{"compound": "TiP2", "space_group": "Pnma", "system": "(210) surface", "method": "the study of adsorption in BEEF-vdW (on RPBE's structures)", "spread of the adsorption energy of CO over BEEF-vdW's ensemble [eV]": 0.12}
{"compound": "InAs3O6", "space_group": "P-1", "method": "DFT (r2SCAN)", "density [g/cm³]": 4.18, "energy above competing phases [meV/atom]": 38, "cohesive energy [eV/atom]": 4.18}
{"compound": "ZnBe3Te4", "space_group": "I-42m", "method": "HSE06+D3", "formation energy [eV/atom]": -0.46}
{"compound": "HgZn2Ge3I12", "space_group": "P1", "method": "DFT (r2SCAN)", "formation energy [eV/atom]": -0.43}
{"compound": "LiZn2InO4", "space_group": "I4/mmm", "method": "DFT (r2SCAN)", "magnetic moment [μB/atom]": 0.00}
{"compound": "MnFe2B3", "space_group": "Cmcm", "method": "DFT (r2SCAN)", "calculated band gap [eV]": 0.00}
{"compound": "WSi2P2", "space_group": "P6_3/mmc", "method": "DFT (r2SCAN)", "formation energy [eV/atom]": -0.15}
{"compound": "PdPtHf15Ti7O48", "space_group": "Cmm2", "method": "r2SCANh", "volume [Å³/atom]": 11.7}